Calculated properties

Task: estimate the r2SCAN+rVV10 result for orthorhombic Cu₂Ge (space group Pnma, orthorhombic) (remark: doubtful: it includes the strain energy of another functional's geometry).
Answer: energy of formation 0.10 eV/atom